Computed values

| crystal | space group | experiment | method | formation energy [eV per atom] |
|---|---|---|---|---|
| Cu2CdSiS4 | Pmc21 | - | HSE06 | -0.7 |
| HfCuTlSe<sub>3</sub> | Cmcm, No. 63 | - | r²SCAN | -1.0 |
| InAg<sub>2</sub>BS<sub>4</sub> | I-4, No. 82 | - | r²SCAN | -0.5 |
| Li3Ti3Ta2Co5Ge5 | C2 | - | r²SCAN+rVV10 | -0.5 |
| AgZn2GaSe4 | Pc | - | r²SCAN | -0.7 |
| lutetium monotelluride (LuTe) | P-6m2, No. 187 | - | r²SCAN+rVV10 | -1.3 |
| TlNbI3Br2Cl | Cc | - | r²SCAN+rVV10 | -0.9 |
| CdGa2GeAs4 | P2221 | - | r²SCAN+rVV10 | -0.3 |
| baddeleyite-type titanium dioxide | - | TiO2 (phase not stated): formation enthalpy -944.7 kJ/mol (298 K) | HSE06+D3 | -3.2 |
| CsFr<sub>2</sub>H<sub>3</sub> | P-3m1, No. 164 | - | r²SCAN | -0.2 |
| TiLuO<sub>3</sub> perovskite | - | - | r²SCAN+U | -3.6 |
| GeSi7O16 | Cmmm | - | HSE06 | -2.6 |
| Sc7Ti2TaN10 | P63/mmc | - | r²SCAN | -2.1 |
| CdSb<sub>2</sub> | Pna2<sub>1</sub>, No. 33 | - | r²SCAN+rVV10 | 0.0 |
| PrAuAl | Pnma | - | r²SCAN | -0.8 |
| monoclinic gallium oxide | - | formation enthalpy -1080 kJ/mol (298 K) | r²SCAN+rVV10 | -2.1 |